amorphous HfO2 with 6.7 OH/nm², reaction O-H* + HfCp2Me2 → O-Hf(C5H5)2Me* + CH4 (HfCp2Me2 = bis(cyclopentadienyl)dimethylhafnium) at a full inhibitor layer of trimethoxy(propyl)silane (bound by Si(nPr)(OMe)3 + H* → SiC5H13O2* + CH4O; 2.5 per nm²), less one molecule per cell,, A = 1.19 nm² per cell; rev-vdW-DF2//r2SCAN+rVV10 (remark: not checked against measurements; one patch of a glass that a learned potential made); saddle-point energy relative to the isolated reactants 0.56 eV; activation barrier from the adsorbed state 1.48 eV; TS energy on the inhibited surface relative to that on the uninhibited surface, each at its best site 0.83 eV; energy change of reaction from isolated reactants to adsorbed products -1.40 eV; reaction energy between isolated reactants and isolated products -1.59 eV